Calculations on Hf4MnZn3 (space group P4/mmm, tetragonal) with r²SCAN (remark: metallic, and in good metals electrons carry most of the heat) yield a Pugh's ratio B/G of 2.05, a compressional wave velocity of 4.37 km s⁻¹, a shear-wave speed c_s of 2.38 km s⁻¹, a mean sound speed of 2.65 km s⁻¹, a θ_D of 306 K and a minimum lattice thermal conductivity of 0.76 W/m-K. With r²SCAN, we obtain for Ba2(Se2O5)(SeO3) (space group P-1, triclinic) a Pugh's ratio B/G of 2.35, a compressional wave velocity of 3.10 km s⁻¹, a shear-wave speed c_s of 1.61 km s⁻¹, a mean sound speed of 1.81 km s⁻¹, a θ_D of 201 K and a minimum lattice thermal conductivity of 0.49 W/m-K.